BaCaCu4Si4N2 (space group Cmmm) by DFT-PBEsol (remark: doubtful: the cell and its end members may not have kept one structure) → enthalpy of mixing ΔH_mix from the I4/mmm end members CaCu2Si2N and BaCu2Si2N 17.82 meV per atom